Calculated properties

[GGA-PBEsol] CaMnO2 (P4/mmm) (remark: not the ground state): density of states within about 0.2 eV of the Fermi energy = 0.294 states/eV per atom, average electron speed at the Fermi level = 2.555 10⁵ m/s, spin polarisation in the vicinity of the Fermi level = -62.23 %, highest spin moment of any atom = 3.027 μB
[HSE] CuAlOSe (P4/nmm), external pressure of 0.5 GPa: density of states within about 0.2 eV of the Fermi energy = 0.107 states/eV per atom
[optB88-vdW] PtTa2Te5Se (Cm): density of states within about 0.2 eV of the Fermi energy = 0.218 states/eV per atom
[MS-PBEl] SrP (Fm-3m): density of states within about 0.2 eV of the Fermi energy = 1.605 states/eV per atom, average electron speed at the Fermi level = 3.080 10⁵ m/s
[GGA-PBEsol] Ag5Cu3 (Amm2): density of states within about 0.2 eV of the Fermi energy = 0.263 states/eV per atom
[HISS] Nb4TaC5 (I4/m): density of states within about 0.2 eV of the Fermi energy = 0.279 states/eV per atom
[LDA] NbW2Co4 (I4mm), on the lattice of NbW2Mo4: density of states within about 0.2 eV of the Fermi energy = 2.142 states/eV per atom, spin polarisation in the vicinity of the Fermi level = -40.51 %, highest spin moment of any atom = 1.842 μB
[GGA-PBEsol] SrNiCu4 (P-6m2): density of states within about 0.2 eV of the Fermi energy = 0.328 states/eV per atom
[BEEF-vdW] La4Ag2PbGa (R-3m): density of states within about 0.2 eV of the Fermi energy = 1.044 states/eV per atom
[GGA-PBEsol] GeIrF6 (R-3): density of states within about 0.2 eV of the Fermi energy = 0.580 states/eV per atom
[PBEsol+SOC] HfNiGe2 (Pmn21), +3% isotropic strain within the (100) plane: density of states within about 0.2 eV of the Fermi energy = 0.449 states/eV per atom
[LDA] B2 VRu (Pm-3m), relaxed from the CsCl structure type: density of states within about 0.2 eV of the Fermi energy = 1.568 states/eV per atom, average electron speed at the Fermi level = 3.183 10⁵ m/s, arithmetic mean of the Voigt and Reuss shear moduli = 81.95 GPa, aggregate Young's modulus Y (VRH) = 224.5 GPa, elastic stiffness coefficient c11 = 358.2 GPa, elastic stiffness coefficient c12 = 251.4 GPa
[HISS] LaGa2 (P6/mmm), +2% [1-100] uniaxial strain: density of states within about 0.2 eV of the Fermi energy = 0.375 states/eV per atom, average electron speed at the Fermi level = 6.458 10⁵ m/s, E_strain = 4.913 meV per atom, uniaxial stress (+ tensile, − compressive) = 3.280 GPa
[SOGGA11] Cu4PtAl5 (P4/mmm): density of states within about 0.2 eV of the Fermi energy = 0.253 states/eV per atom
[r²SCAN] Fe5Ga2Si (I4/mmm), -0.75% biaxial strain in the (001) plane: density of states within about 0.2 eV of the Fermi energy = 0.995 states/eV per atom, spin polarisation in the vicinity of the Fermi level = -47.02 %, highest spin moment of any atom = 2.558 μB
[r²SCAN] Fe3CoPt4 (C2/m): density of states within about 0.2 eV of the Fermi energy = 0.483 states/eV per atom, spin polarisation in the vicinity of the Fermi level = -40.10 %, highest spin moment of any atom = 3.257 μB
[optB86b-vdW+U] Gd4BiSbO4 (P4/mmm): density of states within about 0.2 eV of the Fermi energy = 0.134 states/eV per atom, spin polarisation in the vicinity of the Fermi level = -1.10 %, highest spin moment of any atom = 6.848 μB
[GGA-PBEsol] Zn3N2 (I4/mmm): density of states within about 0.2 eV of the Fermi energy = 0.101 states/eV per atom
[GGA-PBEsol] Pt2Si3 (P63/mmc): density of states within about 0.2 eV of the Fermi energy = 0.292 states/eV per atom
[HSEsol] Mo4IrRhCo2 (P4/mmm): density of states within about 0.2 eV of the Fermi energy = 0.366 states/eV per atom, arithmetic mean of the Voigt and Reuss shear moduli = 163.7 GPa, aggregate Young's modulus Y (VRH) = 420.2 GPa, elastic stiffness coefficient c11 = 454.9 GPa, elastic stiffness coefficient c12 = 306.0 GPa, elastic stiffness coefficient c13 = 205.4 GPa
[r²SCAN] ZrTa3Pt2Ge4 (Cm): density of states within about 0.2 eV of the Fermi energy = 0.348 states/eV per atom
[r²SCAN] Pb4SiGe3 (R3m): density of states within about 0.2 eV of the Fermi energy = 0.362 states/eV per atom
[EV93] Ru2Ta2C3 (C2/m), lattice parameters set to Cr2Ta2C3 values: density of states within about 0.2 eV of the Fermi energy = 0.482 states/eV per atom
[mBEEF] LaFeCuAl5 (Imm2), +4.5% [001]/[010] shear strain: density of states within about 0.2 eV of the Fermi energy = 0.485 states/eV per atom
[GGA-PBEsol] SrPtGa2Si (I4mm), external pressure of 2.5 GPa: density of states within about 0.2 eV of the Fermi energy = 0.388 states/eV per atom
[GAM] Cu5Sn (Cmmm): density of states within about 0.2 eV of the Fermi energy = 0.279 states/eV per atom
[r2SCAN+SOC] Nb2RhCu3Al2 (P3m1), lattice parameters set to Hf2RhCu3Al2 values: density of states within about 0.2 eV of the Fermi energy = 0.460 states/eV per atom
[PBEsol+SOC] A15 Nb: density of states within about 0.2 eV of the Fermi energy = 1.473 states/eV per atom
[vdW-DF-C09] Pb4HgTe5 (I4/mmm), +2% isotropic strain within the (001) plane (remark: doubtful: the average over energy may be far from the value at the Fermi level itself, and can even change the other way): density of states within about 0.2 eV of the Fermi energy = 0.175 states/eV per atom
[MVS] CoPd2Zn (P4mm): density of states within about 0.2 eV of the Fermi energy = 0.631 states/eV per atom, average electron speed at the Fermi level = 3.601 10⁵ m/s, spin polarisation in the vicinity of the Fermi level = -48.88 %, highest spin moment of any atom = 1.939 μB
[vdW-DF2] ZrInAl2 (P4/mmm): density of states within about 0.2 eV of the Fermi energy = 0.563 states/eV per atom, arithmetic mean of the Voigt and Reuss shear moduli = 27.21 GPa, aggregate Young's modulus Y (VRH) = 72.53 GPa, elastic stiffness coefficient c11 = 97.76 GPa, elastic stiffness coefficient c12 = 74.56 GPa, elastic stiffness coefficient c13 = 46.22 GPa
[HSE] MoP2 (Cmc21): density of states within about 0.2 eV of the Fermi energy = 0.120 states/eV per atom